SrIn4 (space group C2/m, #12); DFT (r2SCAN); PDOS(EF) of strontium 4d orbitals per eV per atom of Sr 0.21; PDOS(EF) of indium 5s orbitals per eV per atom of In 0.061; PDOS(EF) of indium 5p orbitals per eV per atom of In 0.27
BiRh3O6 (space group Cmmm, #65); DFT (r2SCAN); PDOS(EF) of bismuth 6s orbitals per eV per atom of Bi 0.21; PDOS(EF) of bismuth 6p orbitals per eV per atom of Bi 0.050; PDOS(EF) of rhodium 4d orbitals per eV per atom of Rh 0.71; PDOS(EF) of oxygen 2p orbitals per eV per atom of O 0.26
Mg5Ni (space group Pmma, #51); DFT (r2SCAN); PDOS(EF) of nickel 3d orbitals per eV per atom of Ni 0.47
Pt3Ga5Si (space group C2/c); DFT (r2SCAN); PDOS(EF) of platinum 5d orbitals per eV per atom of Pt 0.22; PDOS(EF) of gallium 4s orbitals per eV per atom of Ga 0.076; PDOS(EF) of gallium 4p orbitals per eV per atom of Ga 0.32; PDOS(EF) of silicon 3p orbitals per eV per atom of Si 0.37
VCu3Au12 (space group P4/mmm); DFT (r2SCAN); PDOS(EF) of vanadium 3d orbitals per eV per atom of V 2.10; PDOS(EF) of copper 3d orbitals per eV per atom of Cu 0.052; PDOS(EF) of gold 5d orbitals per eV per atom of Au 0.13
Pd5AgAu4 (space group P4/mmm, #123); DFT (r2SCAN); PDOS(EF) of palladium 4d orbitals per eV per atom of Pd 0.59; PDOS(EF) of silver 4d orbitals per eV per atom of Ag 0.056; PDOS(EF) of gold 5d orbitals per eV per atom of Au 0.13
RhAuBi4 (space group C2/c, #15); r2SCAN+rVV10; PDOS(EF) of rhodium 4d orbitals per eV per atom of Rh 0.38; PDOS(EF) of gold 5d orbitals per eV per atom of Au 0.054; PDOS(EF) of bismuth 6s orbitals per eV per atom of Bi 0.022; PDOS(EF) of bismuth 6p orbitals per eV per atom of Bi 0.41
BaSrZnGa (space group R3m, #160); r2SCAN+rVV10; PDOS(EF) of barium 5d orbitals per eV per atom of Ba 0.61; PDOS(EF) of strontium 4d orbitals per eV per atom of Sr 0.33; PDOS(EF) of zinc 3d orbitals per eV per atom of Zn 0.011; PDOS(EF) of gallium 4s orbitals per eV per atom of Ga 0.020; PDOS(EF) of gallium 4p orbitals per eV per atom of Ga 0.62
Sr2Ni3CuGe2 (space group P3m1, #156); DFT (r2SCAN); PDOS(EF) of strontium 4d orbitals per eV per atom of Sr 0.30; PDOS(EF) of nickel 3d orbitals per eV per atom of Ni 0.61; PDOS(EF) of copper 3d orbitals per eV per atom of Cu 0.12; PDOS(EF) of germanium 4s orbitals per eV per atom of Ge 0.024; PDOS(EF) of germanium 4p orbitals per eV per atom of Ge 0.44
monoclinic CoGe (space group C2/m, #12); DFT (r2SCAN); PDOS(EF) of cobalt 3d orbitals per eV per atom of Co 0.72; PDOS(EF) of germanium 4s orbitals per eV per atom of Ge 0.026; PDOS(EF) of germanium 4p orbitals per eV per atom of Ge 0.18
ErFe4Ge2 (space group Pnnm, #58); DFT (r2SCAN); PDOS(EF) of erbium 5d orbitals per eV per atom of Er 0.38; PDOS(EF) of iron 3d orbitals per eV per atom of Fe 0.50; PDOS(EF) of germanium 4s orbitals per eV per atom of Ge 0.017; PDOS(EF) of germanium 4p orbitals per eV per atom of Ge 0.24
Y2Pd3AgSi4 (space group P-4m2); DFT (r2SCAN); PDOS(EF) of yttrium 4d orbitals per eV per atom of Y 0.54; PDOS(EF) of palladium 4d orbitals per eV per atom of Pd 0.17; PDOS(EF) of silver 4d orbitals per eV per atom of Ag 0.088; PDOS(EF) of silicon 3p orbitals per eV per atom of Si 0.32